Calculated properties

Q: What does RPBE on r²SCAN geometries give for bismuth diffusion via vacancies in tantalum diboride (space group P6/mmm) (substitutional on the Ta site, paired with V_Ta) (remark: the same calculation in r2SCAN missed its lab check)?
A: The activation energy for diffusion with a frozen-in vacancy concentration is 5.33 eV.

Task: estimate the PBEsol on r²SCAN geometries result for palladium diffusion via vacancies in titanium disilicide (space group Cmcm) (on the Si site, paired with a V_Si, axes a < c < b) (remark: the same calculation in r2SCAN missed its lab check).
Answer: activation energy for diffusion with a frozen-in vacancy concentration 1.34 eV